Computed values

Calculations on Al<sub>4</sub>PAs<sub>3</sub> (P-4m2) with GGA-PBEsol yield a computed band gap E<sub>g</sub> of 1.23 eV.
Calculations on Heusler AlCo<sub>2</sub>Ti (Fm-3m) (+2% strain along [110], no Poisson relaxation) with vdW-DF-cx yield a computed band gap E<sub>g</sub> of 0.00 eV.
With PBE0, we obtain for Hg<sub>4</sub>Cd<sub>2</sub>STe<sub>5</sub> (P3m1) (ε_[1-100] = +1%, uniaxial) (remark: doubtful) a computed band gap E<sub>g</sub> of 0.45 eV.
Calculations on SrCu2SiS4 (I-42m) with HSE yield a computed band gap E<sub>g</sub> of 2.61 eV. Experimentally, SrCu2SiS4 (trigonal) has a band gap of 3.04 eV.
With HSEsol, we obtain for ZnCuAuBa (R3m) a computed band gap E<sub>g</sub> of 0.00 eV.
Calculations on AlGaY<sub>3</sub>Sb<sub>5</sub> (R3m) with HSE yield a computed band gap E<sub>g</sub> of 0.79 eV.
With LDA (VWN), we obtain for In<sub>2</sub>Co (I4/mcm) a computed band gap E<sub>g</sub> of 0.00 eV.
Calculations on Tl<sub>2</sub>Li<sub>2</sub>STe<sub>3</sub> (C2) (+1% biaxial strain in (001), no Poisson relaxation) with r²SCAN yield a computed band gap E<sub>g</sub> of 0.91 eV.